DFT results

The (100) surface of MgPb in Pmma (16.0 Å film) was studied in PBEsol, where its workfunction equals 3.83 eV. A (110)-oriented surface of Co1 Mn1 in Pm$\bar{3}$m, #221 (4.0 Å film) was studied in PBE, where its workfunction equals 4.61 eV. Within PBE, a (001)-oriented surface of pyrite-type copper disulfide (8.6 Å film) is found to have a workfunction of 5.01 eV. Within WC, the (001) surface of rutile CrO2 in P42/mnm (7.2 Å film) is found to have a workfunction of 5.81 eV. A (110)-oriented surface of C2 Ta1 V1 in P4/mmm, #123 (10.9 Å film) was studied in PBEsol, where its workfunction equals 3.99 eV. A slab model of the (100) surface of nickel monosilicide (about 8 Å thick, with Ge for the outermost Si) was studied in LDA, where its workfunction equals 4.63 eV. A (010)-oriented surface of MnP-type palladium monogermanide (5.3 Å film) was studied in optB88-vdW, where its workfunction equals 4.55 eV. A (100)-oriented surface of Au2 Cu5 in C2/m, #12 (13.1 Å film) was studied in PBEsol, where its workfunction equals 4.86 eV.